## V₃TiO₈ (Cm)
DFT-PBE results
mean distance from V to its 5 nearest neighbours: 1.908 Å
mean distance from Ti to its 5 nearest neighbours: 1.924 Å

## VO₂(B) (C2/m)
DFT-PBE results
mean distance from V to its 5 nearest neighbours: 1.900 Å